DFT results

According to DFT (PBEsol), trigonal InGa5As3Sb3 (space group No. 156) (biaxially strained by +2.4% in the (0001) plane) has a cell volume per atom of 27.5 Å3/atom.
At the DFT (PBEsol) level, monoclinic Ba2Bi2O5 (space group No. 14) shows a cell volume per atom of 18.4 Å3/atom.
At the TM level, tetragonal WPtAg (space group No. 129) (biaxially strained by -2.4% in the (001) plane) shows a cell volume per atom of 15.4 Å3/atom.
At the SevenNet-l3i5 (machine-learned potential) level, monoclinic Cs2OsO2F4 (space group No. 12) (uniaxial [001] strain of -2.4%) shows an E(ε) − E(0) of 0.621 meV atom⁻¹ and a stress along the uniaxial loading direction (positive for tension) of -0.426 GPa.